DFT results

* rutile (titanium dioxide): GFN1-xTB (tight binding) energy relative to the P6422 structure -120.0 meV/atom